First-principles data

mBEEF gives a Nb_Mo× center (site 3 of 3) in monoclinic Nb₆Mo₅Pt (#12) (relative to the pure elements, supercell of 24 atoms) (remark: doubtful: it includes the strain energy of another functional's geometry) a formation energy of 0.1 eV.
r²SCAN+SOC predicts that tetragonal TaMo₂ (#123) has an electronic DOS in a window of about ±0.2 eV centered on the Fermi energy of 0.439 states/eV per atom.
DFT-HSE06 predicts that Ta2NbC3 (P-3m1) has an electronic DOS in a window of about ±0.4 eV centered on the Fermi energy of 0.252 states/eV per atom.
MS-B86bl gives rhombohedral Tb₂PtAl₆Si₄ (#166) an electronic DOS in a window of about ±0.4 eV centered on the Fermi energy of 0.752 states/eV per atom, a spin polarisation near the Fermi level of -67.02 % and a largest on-site spin moment of 5.687 μB.
DFT-PBEsol gives a Cl_C center (site 4 of 4) in trigonal Ta₂TiC₃ (#164) (1 of 24 replaced) an electronic DOS in a window of about ±0.4 eV centered on the Fermi energy of 0.261 states/eV per atom.
DFT-r2SCAN predicts that the (100) surface of TaIr2Cu (I4/mmm) (4.0 Å film) has a surface energy per unit area of 2.9 J m⁻².
DFT-PBEsol predicts that a trigonal BaV₂F₆(112̄0) slab (#162) (thickness t = 8.3 Å) (remark: not the ground state) has a largest on-site spin moment of 2.336 μB.
DFT-PBEsol gives a V_Ni× center in tetragonal PdNi₂S₄ (#141) (relative to the pure elements, supercell of 28 atoms) a formation energy of 2.7 eV.